Calculated properties

Within HSE06 hybrid DFT, silicon on the indium site with added hydrogen near the interface of a-Al2O3 on a-In3GaZn2O8 (distance from interface 1 into the amorphous In3GaZn2O8: 2.3 Å) (remark: one site in one model; shallow levels aren't counted; includes a wider rearrangement of the stack) is found to have a lowest-formation-energy charge state across the whole amorphous In3GaZn2O8 band gap of 2 e.
Within HSE06 hybrid DFT, O vacancy in the vicinity of the a-In3GaZn2O8/a-HfO2 interface (layer: amorphous HfO2, distance from interface 1: 2.0 Å, bonded atoms: 2 Hf + 1 Zn) (remark: one site in one model; shallow levels aren't counted; a lower structure may be missing) is found to have a lowest-formation-energy charge state across the whole amorphous In3GaZn2O8 band gap of 2 e.